ordered Ti0.5Hf0.5Ir [P4/mmm] was studied in PBEsol, where its calculated Eg equals 0.0 eV. Within GFN1-xTB (tight binding), Ge5Si [P6_3mc] is found to have an average volume per atom of 24 Å^3/atom. Within HSE06, Ba2CdO3 [Immm] (on the lattice of Sr2CdO3) is found to have a mean nearest-neighbour distance of 2.408 Å and an average Ba-site bond length (6 nearest neighbors) of 2.576 Å. Au2MoTa [Pmmm] was studied in HSE06 (remark: doubtful: it includes the strain energy of another functional's geometry), where its formation energy per atom equals 0.2 eV per atom.